Calculated properties

Crystal  Symmetry  System  Functional  Remark  Result
SrCu2Al  P6_3/mmc  -  PBEsol  -  lowest q = 0 optical phonon frequency ν_opt (minus sign if imaginary) 45.98 cm⁻¹; phonon-limited basal-plane resistivity at 300 K 7.566 μΩ-cm; phonon-limited resistivity along the c axis at 300 K 37.69 μΩ-cm; electron-phonon coupling strength λ 0.299; electron mean free path at 300 K 11.99 nm
AgCd2Ga  R3m  lattice fixed to that of AgZn2Ga  PBEsol  -  lowest q = 0 optical phonon frequency ν_opt (minus sign if imaginary) 78.48 cm⁻¹
Ga2AlAsBi2  P3m1  -  r2SCAN  metallic, and in good metals electrons carry most of the heat; the lattice part leaves out scattering by electrons, so may be too high  lowest q = 0 optical phonon frequency ν_opt (minus sign if imaginary) 31.83 cm⁻¹; κl,avg (300 K) 9.110 W m⁻¹ K⁻¹; lattice thermal conductivity perpendicular to the c axis at 300 K 9.764 W m⁻¹ K⁻¹; c-axis component of the lattice thermal conductivity tensor at 300 K 7.802 W m⁻¹ K⁻¹; lattice thermal conductivity (κxx + κyy + κzz)/3 at 300 K with one isotope per element 9.165 W m⁻¹ K⁻¹
MgZr3  I4/mmm  -  BEEF-vdW  -  lowest q = 0 optical phonon frequency ν_opt (minus sign if imaginary) 107.5 cm⁻¹